Task: estimate the r2SCAN ΔSCF on r2SCAN+rVV10 geometries result for a C atom (in C6H16HfN2; bonded to 2 H, N and C; C-N 1.45 Å, C-C 1.53 Å) of the adsorbed product of the step O-H* + O-Hf(NEtMe)3* → (O)2Hf(NEtMe)2* + HNEtMe (earlier: Hf(NEtMe)4 binds at O-H and loses NEtMe as HNEtMe) on α-Al2O3 (0001) (hydroxylated, bridging OH: 15.3 nm⁻²) (coverage 0.73 × 10¹⁴ cm⁻²) (remark: its lab check passed, but had no case like this; the product may have lower forms).
Answer: C 1s binding energy (referenced to the vacuum level of the adsorbate-free surface, calibrated to one measured line) 289.99 eV

Q: What does r2SCAN (VASP) give for interstitial O atom at an intrinsic stacking fault (ISF) on (111) in aluminium (Al) (space group #225) (ΔE = E(site) − E(most stable bulk site)) (remark: not checked against measurements)?
A: The site energy ΔE for 4-fold Al coordination, 0.7 Å from the central plane of the planar defect is 0.157 eV, the site energy ΔE for 4-fold Al coordination, 1.6 Å from the central plane of the planar defect is 0.183 eV, the site energy ΔE for 4-fold Al coordination, 2.9 Å from the central plane of the planar defect is -0.001 eV and the site energy ΔE for 4-fold Al coordination, 4.1 Å from the central plane of the planar defect is 0.008 eV.